DFT results

Task: estimate the optB88-vdW//rev-vdW-DF2 result for the reaction Ru(acac)2(CO)* → Ru(acac)2* + CO* on Ru(0001) (acac: acetylacetonate) (remark: this method puts whole depositions too far uphill).
Answer: reaction energy E_rxn, non-interacting separate adsorbates -0.18 eV

Task: estimate the r2SCAN+rVV10 result for the reaction O-H* + HfCl4 → O-HfCl3* + HCl at a full inhibitor layer of ethanethiol (bound by EtSH + OH* → C2H5S* + H2O; 3.3 per nm²) on a-HfO2 (6.7 OH/nm²) (simulation cell cross-section 1.19 nm²) (remark: not checked against measurements; one patch of a glass that a learned potential made; the separated products may be too high).
Answer: ΔE_rxn (separated reactants → separated products) -0.60 eV

Q: What does optB88-vdW//r2SCAN+rVV10 give for the reaction Mo(NMe2)4 → C8H23MoN4* + H* (by C-H scission; Mo(NMe2)4 = tetrakis(dimethylamido)molybdenum) at a full inhibitor layer of acetylacetone (enol) (bound by Hacac → C5H7O2* + ½ H2; 3.3 per nm²), less one molecule per cell, on bare Mo(110) (1.54 nm² cell) (remark: not checked against measurements)?
A: The reaction energy from the separated reactants to the adsorbed products is -0.98 eV.

Task: estimate the HSE06-D3(BJ)//r2SCAN+rVV10 result for the reaction C2H4(g) → C2H4* (addition to dangling bonds; one C atom bonds to each site) at two neighbouring rebonded atoms at a step's foot (bare Si and bare Si) on rebonded SB steps on clean Si(001)-(2×1) (periodic surface cell, 4.73 nm²) (remark: not checked against measurements; a structure isn't fully relaxed; the steps were kept buckled, though a level form with spins is lower in some methods).
Answer: energy of the product relative to the separated reactants -2.60 eV

Task: estimate the RPBE//rev-vdW-DF2 result for the CHCCH* fragmentation step giving CHC* + CH* on an Rh(111) slab (remark: not checked against measurements).
Answer: reaction energy E_rxn, non-interacting separate adsorbates 0.04 eV

Task: estimate the optB88-vdW//r2SCAN+rVV10 result for the reaction Mo(PhEt)2 → Mo(PhEt)* + PhEt (Mo(PhEt)2 = bis(ethylbenzene)molybdenum) at a full inhibitor layer of acetic acid (bound by AcOH + NH2* → C2H3O2* + NH3; 4.3 per nm²), less one molecule per cell, on non-crystalline Si3N4 with 4.3 surface NH2 and 4.3 surface NH per square nanometer (simulation cell cross-section 1.16 nm²) (remark: not checked against measurements; its edge-sharing tetrahedra may be unusually reactive; one patch of a glass that a learned potential made; other bonds change too; the slab has a lower form).
Answer: ΔE_rxn (separated reactants → separated products) 0.37 eV

Q: What does RPBE//rev-vdW-DF2 give for the reaction CH2C(O)O* → CH2CO* + O* on Cu(111) (remark: not checked against measurements)?
A: The reaction energy E_rxn, non-interacting separate adsorbates is 0.75 eV.

Q: What does ωB97M-V//r2SCAN+rVV10 give for the reaction Ge-H* + Si2H6 → Ge-SiH2(SiH3)* + H2 on Si0.5Ge0.5(100)-(2×1), with one H on each dimer atom (1.22 nm² cell) (remark: not checked against measurements; one random arrangement of the alloy)?
A: The reaction energy from the separated reactants to the adsorbed products is -0.48 eV, the ΔE_rxn (separated reactants → separated products) is -0.45 eV and the ΔE_des (gaseous product) is 0.03 eV.

Q: What does RPBE//rev-vdW-DF2 give for the elementary step CH3CH(CH3)NCH2* → CH3CH(CH3)NCH* + H* at the Ni/Si-terminated (111) surface of NiSi (remark: not checked against measurements)?
A: The reaction energy E_rxn, non-interacting separate adsorbates is 0.02 eV.

Q: What does rev-vdW-DF2//r2SCAN+rVV10 give for the etch step (*O)HfF3 + HF(g) + H2O(g) → *OH + HfF4(g) + H2O(g) (HF breaking the last Hf-O back bond, with H2O as the proton's relay; once the site has reacted with 2 HF; Hf in place of the reacting Si atom; the site also has a dative bond to *OH) on α-cristobalite SiO2 cut along the (101) plane and hydroxylated to 4.9 Q³ Si–OH groups per nm² (supercell cross-section 1.63 nm²) (remark: not checked against measurements; the reference surface relaxed to a lower form)?
A: The ΔE (separated reactants → separated products) is 0.68 eV, the reaction energy from separated reactants to separated products at the most favorable site found is 0.57 eV, the reaction energy from separated reactants to adsorbed products is -1.26 eV and the energy to remove the two co-adsorbed product molecules to the gas phase is 1.94 eV.

Q: What does optB88-vdW//rev-vdW-DF2 give for the dissociation of adsorbed CH2 into adsorbed CH and H on Ir(211) (remark: not checked against measurements)?
A: The reaction energy E_rxn, non-interacting separate adsorbates is -0.30 eV.

Q: What does r2SCAN+rVV10 give for the etch step HBr(g) → Br (on 3 Ti) + H (on 3 Ti) (HBr breaking its H-Br bond) on bare Ti(0001) (1.19 nm² cell) (remark: not checked against measurements; r2SCAN+rVV10's magnetism here may be an artefact)?
A: The E(product) − E(separated reactants) is -3.79 eV.

Task: estimate the HSE06-D3(BJ)//r2SCAN+rVV10 result for the reaction O-H* + HfCl4 → O-HfCl3* + HCl at a full inhibitor layer of 3-hexyne (bound by hexyne + H* → C6H11*; 2.7 per nm²), less one molecule per cell, on amorphous MoO3 with 4.1 × 10¹⁴ OH/cm² (model of Mo native oxide) (simulation cell cross-section 1.46 nm²) (remark: not checked against measurements; a surface atom is drawn up, over an unknown barrier; one patch of a glass that a learned potential made).
Answer: ΔE_rxn (separated reactants → separated products) -0.07 eV

Q: What does rev-vdW-DF2 give for the surface reaction SiH2Cl2* → SiH2Cl* + Cl* on the Si-terminated IrSi(011) surface (axes b < a < c) (remark: not checked against measurements)?
A: The reaction energy E_rxn, non-interacting separate adsorbates is -1.77 eV.

Q: What does r2SCAN+rVV10//rev-vdW-DF2 give for CH2C(CH2)C(CH)CH(a) → CH2C(CH2)CCH(a) + CH(a) on the (110) face of CsCl-prototype RuSi terminated by both Ru and Si (remark: not checked against measurements; the surface itself rearranges)?
A: The reaction energy E_rxn, non-interacting separate adsorbates is 0.61 eV.

Q: What does r2SCAN+rVV10//rev-vdW-DF2 give for the reaction of adsorbed Mo(OH)N with adsorbed H to produce adsorbed MoN and H2O on the Mo/N-terminated (001) surface of β-Mo2N (remark: this method puts whole depositions too far uphill)?
A: The reaction energy E_rxn, non-interacting separate adsorbates is 1.71 eV.

Q: What does optB88-vdW//r2SCAN+rVV10 give for the reaction O-H* + HfCpCl3 → O-Hf(C5H5)Cl2* + HCl (HfCpCl3 = trichloro(cyclopentadienyl)hafnium) on amorphous TiO2 with 4.1 OH per nm² (1.46 nm² cell) (remark: not checked against measurements; one patch of a glass that a learned potential made)?
A: The reaction energy from the separated reactants to the adsorbed products is -1.32 eV, the ΔE_rxn (separated reactants → separated products) is -0.78 eV and the ΔE_des (gaseous product) is 0.54 eV.

Task: estimate the r2SCAN+rVV10//rev-vdW-DF2 result for the reaction CCC* → C2* + C* on Si-terminated ZrSi2(021) (axes c < a < b) (remark: not checked against measurements).
Answer: reaction energy E_rxn, non-interacting separate adsorbates -0.20 eV

Q: What does optB88-vdW//rev-vdW-DF2 give for Br atom transfer from adsorbed SiBr2Cl2 to the Si-terminated TaSi2(10-12) surface, leaving SiBrCl2* (remark: not checked against measurements)?
A: The reaction energy E_rxn, non-interacting separate adsorbates is -1.18 eV.

Task: estimate the HSE06-D3(BJ)//r2SCAN+rVV10 result for the reaction Si-H* + RuCp2 → Si-Ru(C5H5)* + CpH (RuCp2 = bis(cyclopentadienyl)ruthenium) on hydrogen-terminated 4H-SiC(0001) surface with one H bonded to each topmost Si (simulation cell cross-section 0.98 nm²) (remark: not checked against measurements; on the hexagonally stacked one of this polytype's two terraces; the gaseous product is hardly bound there).
Answer: reaction energy from the separated reactants to the adsorbed products 2.09 eV

Q: What does RPBE//r2SCAN+rVV10 give for the ligand transfer O* + CCl4 → O-CCl3* + Cl*, which hands Cl to a top Al atom (originally bonded to 3 O) on bare (0001) surface of α-Al2O3 (1.37 nm^2 surface supercell) (remark: not checked against measurements; other bonds change too)?
A: The E(product) − E(separated reactants) is -2.51 eV.

Q: What does HSE06-D3(BJ)//r2SCAN+rVV10 give for the reaction O-H* + O-W(NtBu)2(NMe2)* → (O)2W(NtBu)2* + HNMe2 (later ligand exchange; following O-H* + W(NtBu)2(NMe2)2 → O-W(NtBu)2(NMe2)* + HNMe2; the grafted W is bonded to one O and one OH of the surface) on amorphous InGaZnO4 with 6.9 OH per nm² (1.16 nm² cell) (remark: not checked against measurements; one patch of a glass that a learned potential made)?
A: The reaction energy to the separated products is 0.17 eV and the reaction energy to the adsorbed products, before desorption is 0.71 eV.

Q: What does r2SCAN+rVV10//rev-vdW-DF2 give for the reaction cyclo[CH(SiI3)CHCHCHCH]* → cyclo[CH(SiI2)CHCHCHCH]* + I* on Si-terminated TiSi(210) (axes b < c < a) (remark: not checked against measurements)?
A: The reaction energy E_rxn, non-interacting separate adsorbates is -1.30 eV.

Task: estimate the ωB97M-V//r2SCAN+rVV10 result for the reaction [C4H9S]* + Ru(tmm)(CO)3 → [C4H9S]Ru(tmm)(CO)2* + CO (Ru(tmm)(CO)3 = tricarbonyl(trimethylenemethane)ruthenium) at a full inhibitor layer of butanethiol (bound by BuSH + OH* → C4H9S* + H2O; 3.0 per nm²) on hydroxylated monoclinic ZrO2(-111), with 4.5 bridging OH per nm² (1.33 nm² cell) (remark: not checked against measurements).
Answer: reaction energy from the separated reactants to the adsorbed products -0.17 eV and ΔE_rxn (separated reactants → separated products) 0.01 eV

Task: estimate the optB88-vdW//rev-vdW-DF2 result for the reaction MoO2Cl2* + Si* → MoO2Cl* + SiCl* on Si-terminated tetragonal MoSi2(112) precovered with 12.1 O per nm² (1.24 nm² cell) (remark: this method puts whole depositions too far uphill; the surface itself rearranges; an adsorbed state may be short-lived; it may split as it lands; the layer rearranges into a higher form than its reference, and a lower one may exist; the layer rearranges into a lower form than its reference; the layer has a lower arrangement that the search missed; may include a further rebuilding of the surface).
Answer: reaction energy E_rxn, non-interacting separate adsorbates 0.20 eV

Q: What does rev-vdW-DF2 give for the reaction Ta(NH3)Br2* → Ta(NH3)Br* + Br* on N-terminated ε-TaN(10-11) (remark: this method puts whole depositions too far uphill)?
A: The reaction energy E_rxn, non-interacting separate adsorbates is -0.33 eV.

Q: What does ωB97M-V//r2SCAN+rVV10 give for the ligand transfer F* + SOCl2 → Cl* + SOFCl, which hands Cl to a top Zn atom (originally bonded to 4 F and 1 O) on fluorinated (10-10)-oriented wurtzite ZnO, fluorine areal density 11.9×10¹⁴ cm⁻² (1.34 nm^2 surface supercell) (remark: not checked against measurements; the product has a lower form; the surface is metastable, as it has a lower form)?
A: The ΔE_rxn (separated reactants → separated products) is 0.17 eV and the energy to desorb the gaseous product is 0.63 eV.

Q: What does r2SCAN+rVV10//rev-vdW-DF2 give for H atom transfer from adsorbed CH3NH2 to the Al-terminated Al3Ta(110) surface, leaving CH2NH2* (remark: not checked against measurements)?
A: The reaction energy E_rxn, non-interacting separate adsorbates is 0.48 eV.

Task: estimate the HSE06-D3(BJ)//r2SCAN+rVV10 result for the reaction C4H12NOSi* + H2 → C4H13NOSi + H* at a full inhibitor layer of bis(dimethylamino)dimethylsilane (bound by SiMe2(NMe2)2 + H* → SiC4H12N* + C2H7N; 3.1 per nm²) on amorphous Ta2O5 with 4.7 OH per nm² (1.27 nm² cell) (remark: r2SCAN+rVV10 missed its lab check on layers' densities and losses; one patch of a glass that a learned potential made; the slab has a lower form).
Answer: reaction energy from the separated reactants to the adsorbed products 1.18 eV, ΔE_rxn (separated reactants → separated products) 2.24 eV and ΔE_des (gaseous product) 1.06 eV

Task: estimate the optB88-vdW//r2SCAN+rVV10 result for the reaction MoO2Cl* + H2 → MoHO2* + HCl on amorphous WO3 with 4.1 OH per nm² (a model of tungsten's native oxide), carrying the product of O-H* + MoO2Cl2 → O-MoO2Cl* + HCl (simulation cell cross-section 1.46 nm²) (remark: not checked against measurements; one patch of a glass that a learned potential made; the precursor's own reaction is doubtful).
Answer: reaction energy from the separated reactants to the adsorbed products 1.01 eV, ΔE_rxn (separated reactants → separated products) 1.34 eV, reaction energy between isolated reactants and isolated products, surface annealed 1.20 eV and ΔE_des (gaseous product) 0.33 eV

Q: What does RPBE//rev-vdW-DF2 give for the reaction RhHF5* + H* → RhF5* + H2* on the Al/Rh-terminated RhAl(110) surface (remark: this method puts whole depositions too far uphill; the surface itself rearranges)?
A: The reaction energy E_rxn, non-interacting separate adsorbates is -1.34 eV.

Q: What does r2SCAN+rVV10//rev-vdW-DF2 give for the reaction RuCl4* + AlCl3* → AlCl4* + RuCl3* on the Al-terminated RuAl(100) surface (remark: this method puts whole depositions too far uphill; a bond is so stretched that an adsorbate may be little more than its pieces)?
A: The reaction energy E_rxn, non-interacting separate adsorbates is -0.10 eV.